{"compound": "ZnCl₂ (zinc chloride)", "system": "2D sheet", "method": "AM05", "theoretical band gap [eV]": 5.0}
{"compound": "NaSn₃ intermetallic", "space_group": "Pm3̄m, cubic", "system": "-1.2% [001] uniaxial strain", "method": "PBEsol", "remark": "doubtful", "mean Fermi speed [10⁵ m/s]": 7.095}
{"compound": "As₂S₃", "space_group": "P1̄, triclinic", "system": "-0.75% [100] uniaxial strain", "method": "HSE06@PBE", "theoretical band gap [eV]": 2.4, "experiment": "unstrained As2S3 (amorphous): optical gap = 2.4 eV (298 K, Tauc gap, approximate, optical absorption)"}
{"compound": "NiSbSe₄", "space_group": "P2/m, monoclinic", "system": "+2.25% equibiaxial strain in (001)", "method": "revPBE", "average volume per atom [Å3/atom]": 24}
{"compound": "Cr₂VWMn₄ intermetallic", "space_group": "R3̄m, rhombohedral", "system": "+0.75% equibiaxial strain in (0001)", "method": "PET-OMAD-S (machine-learned potential)", "average volume per atom [Å3/atom]": 12}
{"compound": "Ba₂PbZr₃O₉ (barium lead zirconium oxide)", "space_group": "P4/mmm, tetragonal", "method": "PBE", "electron effective mass [mₑ]": 0.55}
{"compound": "TaW₃S₈ (tantalum tungsten sulfide)", "space_group": "Cm, monoclinic", "method": "LDA", "average volume per atom [Å3/atom]": 17}
{"compound": "HfTi₂TaSi₄ (hafnium titanium tantalum silicide)", "space_group": "Pmmm, orthorhombic", "system": "at 16 gigapascals", "method": "PBEsol", "cell parameter a [Å]": 3.551, "b-axis length [Å]": 4.232, "lattice constant c [Å]": 7.427, "calculated density [g/cm³]": 8.444, "average nearest-neighbour interatomic distance [Å]": 2.540}
{"compound": "TaMoS₄ (tantalum molybdenum sulfide)", "space_group": "P6̄m2, hexagonal", "system": "-1.2% equibiaxial strain in (0001)", "method": "PBE+D3(BJ)", "density of states within about 0.2 eV of the Fermi energy [states/eV per atom]": 0.384, "E_strain [meV/atom]": 4.877, "direction-averaged in-plane stress σip (positive for tension) [GPa]": -3.433}
{"compound": "WO₃ (tungsten oxide)", "space_group": "Imma, orthorhombic", "method": "PBEsol", "theoretical band gap [eV]": 0.6, "experiment": "WO3 (P21/c): band gap = 2.7 eV"}
{"compound": "PtAgCu₄ intermetallic", "space_group": "Pm, monoclinic", "method": "MACE-MPA-0 (machine-learned potential)", "average volume per atom [Å3/atom]": 14}
{"compound": "MgVPCl", "space_group": "P4/mmm", "method": "PBEsol", "remark": "doubtful", "density of states within about 0.4 eV of the Fermi energy [states/eV per atom]": 0.708}
{"compound": "MoSSe", "space_group": "P3̄m1, trigonal", "method": "GW (G₀W₀@PBE)", "remark": "doubtful", "theoretical minimum direct energy gap [eV]": 1.993}
{"compound": "LiInTaP₃ (lithium indium tantalum phosphide)", "space_group": "Ama2, orthorhombic", "method": "r2SCAN", "theoretical band gap [eV]": 0.0}
{"compound": "HgTiO3", "space_group": "R-3c", "system": "+2% uniaxial strain along [1-100]", "method": "HSE03", "theoretical minimum direct energy gap [eV]": 2.493}
{"compound": "HgP2", "space_group": "P43212", "method": "PBEsol+D3", "remark": "doubtful", "hole effective mass (harmonic mean over directions) [mₑ]": 0.331}
{"compound": "FePtMn2", "space_group": "F-43m", "method": "PBE", "net spin moment [μB per atom]": 1.9}
{"compound": "FeKGeO₄", "space_group": "P31c, trigonal", "method": "PBE+U", "maximum local spin moment [μB]": 4.240}
{"compound": "cubic perovskite SnKI₃", "space_group": "Pm3̄m, cubic", "method": "WC", "theoretical band gap [eV]": 0.2}
{"compound": "CoPt₂NiGe₄ (cobalt platinum nickel germanide)", "space_group": "Pm, monoclinic", "method": "r2SCAN", "cell parameter a [Å]": 5.423, "b-axis length [Å]": 3.580, "lattice constant c [Å]": 6.062, "calculated density [g/cm³]": 11.26, "average nearest-neighbour interatomic distance [Å]": 2.383, "lattice angle β of the conventional cell [degrees]": 90.25}
{"compound": "Bi₂CuSn intermetallic", "space_group": "Pm, monoclinic", "system": "at the lattice parameters of In₂CuSn", "method": "r2SCAN", "remark": "doubtful", "mean Fermi speed [10⁵ m/s]": 9.371}
{"compound": "Na5InS4", "space_group": "P21/m", "system": "-0.75% biaxial strain in the (010) plane", "method": "PBEsol", "longest In bond length in the first coordination shell [Å]": 2.491, "perpendicular strain ε⊥ along the (010) normal [%]": 0.672}
{"compound": "SnVSe₂S₂", "space_group": "P3m1, trigonal", "system": "-4.5% [11̄00] uniaxial strain", "method": "optB88-vdW", "net spin moment [μB per atom]": 0.2}
{"compound": "LiNbSe₃ (lithium niobium selenide)", "space_group": "P4mm, tetragonal", "method": "MACE-MPA-0 (machine-learned potential)", "average volume per atom [Å3/atom]": 30}